Calculated properties

| formula | space group | functional | ΔEf [eV/atom] |
|---|---|---|---|
| ordered Ba0.5Sr1.5InO3Cl | P2_1, #4 | r²SCAN | -2.6 |
| Ca-Ni compound CaNi | R-3m, #166 | r²SCAN | -0.1 |